| Compound | Space group | System | Method | Remark | Residual resistivity of one spin channel alone (spin parallel to the starting moments) [μΩ cm] | Residual resistivity of one spin channel alone (spin antiparallel to the starting moments) [μΩ cm] |
|---|---|---|---|---|---|---|
| Co | P6_3/mmc, hexagonal | random distribution of P on the Co sublattice, concentration of 12.0 per 100 lattice sites, magnetic moments initialized parallel, no lattice vibrations, isotropic average | r2SCAN + Kubo-Greenwood on PBEsol geometries | not checked against measurements; this functional tends to overestimate metals' moments | 140 | 280 |
| CoAl | Pm-3m | randomly placed Co atoms on Al sites, 6.1 per 100 lattice sites, or 12% of the Al sites, begun with parallel moments, atoms at rest, averaged over directions | LDA + Kubo-Greenwood on PBEsol geometries | not checked against measurements; the extrapolation to zero broadening is over 20% unsure | 130 | 410 |
| FeSi2 | P4/mmm, tetragonal | random distribution of Fe on the Si sublattice, 6.2 per 100 lattice sites, i.e. 9% of the Si sublattice, ferromagnetic initialization, static lattice, directionally averaged | LDA + Kubo-Greenwood on PBEsol geometries | not checked against measurements; the true value may be far higher, owing to localization; the host has few or slow carriers, so it may be off severalfold; functionals differ widely on it | 660 | 630 |
| CoSi | P2_13, cubic | anti-site disordering, long-range order parameter 0.50, where 1 is ordered and 0 random, begun with parallel moments, atoms at rest, averaged over directions | r2SCAN + Kubo-Greenwood on PBEsol geometries | not checked against measurements; the true value may be far higher, owing to localization; the lattice partly rebuilt itself on relaxing; a cell changed shape, which a film might not allow; not fully relaxed; this functional tends to overestimate metals' moments | 530 | 890 |